| crystal | case | method | remark | solution energy (against bulk Li) [eV] |
|---|---|---|---|---|
| Li atom dissolved interstitially in amorphous Ir45Ta55 | inserted into the largest voids, then relaxed, average over sites | DFT (r2SCAN) | not checked against measurements; a learned potential made the glass | 0.36 |